DFT-PBEsol run on NbMoO5 (P4/n, No. 85), using the VMoO5 cell parameters finished: density of states within about 0.4 eV of the Fermi level = 0.354 states/eV per atom